compound & space group & method & result \\
\hline
Pd8Sb2As & C2/m & r²SCAN & quadrupole coupling size (As) 39.2 MHz; highest NQR line (As) 20.5 MHz \\
BaEuAu2 & Pmn21 & r²SCAN & quadrupole coupling size (Eu) 162 MHz; highest NQR line (Eu) 46.7 MHz \\
La2LuS3 & P-3m1 & r²SCAN & quadrupole coupling size (Lu) 182 MHz; highest NQR line (Lu) 39.0 MHz \\
triclinic CsGe2SbCl8 & P-1 & r2SCAN+rVV10 & quadrupole coupling size (Ge) 73.5 MHz; highest NQR line (Ge) 12.2 MHz; field gradient Vzz (Sb) 11.1 ×10²¹ V/m²; field gradient's asymmetry (Sb) 0.54; quadrupole coupling size (Sb) 146 MHz; highest NQR line (Sb) 41.7 MHz \\
tetragonal Sc2CrGaC & P4/mmm & r²SCAN & quadrupole coupling size (Cr) 52.6 MHz; highest NQR line (Cr) 26.3 MHz; field gradient Vzz (Ga) -2.79 ×10²¹ V/m²; field gradient's asymmetry (Ga) 0.00; quadrupole coupling size (Ga) 11.6 MHz; highest NQR line (Ga) 5.78 MHz \\
monoclinic Na2C3O2 & C2/c & r²SCAN & quadrupole coupling size (O) 8.11 MHz; highest NQR line (O) 2.30 MHz \\
monoclinic ordered Zr2In0.5Al0.5 & C2/m & r²SCAN & quadrupole coupling size (Al) 7.72 MHz; highest NQR line (Al) 2.10 MHz \\
orthorhombic Li3AlGeO5 & Pna2_1 & r²SCAN & quadrupole coupling size (Ge) 45.5 MHz; highest NQR line (Ge) 7.16 MHz \\
monoclinic C9H7NO4Zn & C2/c & r2SCAN+rVV10 & quadrupole coupling size (Zn) 14.8 MHz; highest NQR line (Zn) 4.17 MHz \\
orthorhombic ZnGeO3 & Pmma & r²SCAN & quadrupole coupling size (Ge) 29.4 MHz; highest NQR line (Ge) 4.85 MHz \\
monoclinic Ba2CrPaS6 & P2_1/c & r²SCAN & quadrupole coupling size (Cr) 0.246 MHz; highest NQR line (Cr) 0.141 MHz \\
monoclinic HgBiSb & C2/m & r2SCAN+rVV10 & quadrupole coupling size (Sb) 47.2 MHz; highest NQR line (Sb) 14.1 MHz \\
tetragonal La2Ir4PdGe3 & P-4m2 & r²SCAN & quadrupole coupling size (Pd) 49.6 MHz; highest NQR line (Pd) 14.9 MHz \\
monoclinic Cu2GaSe2S & Cc & r²SCAN & quadrupole coupling size (S) 9.39 MHz; highest NQR line (S) 4.71 MHz \\
monoclinic Sr2Cu2Al3 & C2/m & r²SCAN & quadrupole coupling size (Cu) 10.3 MHz; highest NQR line (Cu) 5.38 MHz \\
tetragonal Ti2Ta2Pt & I4/mmm & r²SCAN & quadrupole coupling size (Ta) 1113 MHz; highest NQR line (Ta) 239 MHz \\
Ca8MgCu2 & C2/m & r²SCAN & quadrupole coupling size (Cu) 3.03 MHz; highest NQR line (Cu) 1.71 MHz \\
hexagonal MgV6Ge6 & P6/mmm & r²SCAN & quadrupole coupling size (V) 8.16 MHz; highest NQR line (V) 1.58 MHz \\
hexagonal ScZrZn6 & P-6m2 & r²SCAN & quadrupole coupling size (Zr) 22.7 MHz; highest NQR line (Zr) 6.81 MHz \\
cubic Ba3Zn5Sc2O11 & F-43m & r²SCAN & quadrupole coupling size (Sc) 4.44 MHz; highest NQR line (Sc) 0.952 MHz \\
TaSbO4 & Pnna & r²SCAN & quadrupole coupling size (Sb) 443 MHz; highest NQR line (Sb) 130 MHz \\
orthorhombic SrBiO2Cl & Cmcm & r²SCAN & quadrupole coupling size (Bi) 434 MHz; highest NQR line (Bi) 71.7 MHz; field gradient Vzz (O) 5.72 ×10²¹ V/m²; field gradient's asymmetry (O) 0.80; quadrupole coupling size (O) 3.54 MHz; highest NQR line (O) 0.967 MHz \\
monoclinic LaNiIn & C2/m & r²SCAN & quadrupole coupling size (Ni) 39.8 MHz; highest NQR line (Ni) 20.1 MHz; field gradient Vzz (In) -8.99 ×10²¹ V/m²; field gradient's asymmetry (In) 0.94; quadrupole coupling size (In) 168 MHz; highest NQR line (In) 25.9 MHz \\
hexagonal Sr2LaZn6 & P6/mmm & r²SCAN & quadrupole coupling size (La) 46.2 MHz; highest NQR line (La) 9.90 MHz; field gradient Vzz (Zn) 7.25 ×10²¹ V/m²; field gradient's asymmetry (Zn) 0.22; quadrupole coupling size (Zn) 21.4 MHz; highest NQR line (Zn) 6.36 MHz \\